First-principles data

At the r2SCAN level, the (0001) face of Li2Ga2Nb2O9 in No. 165 shows an ionization potential of 7.11 eV.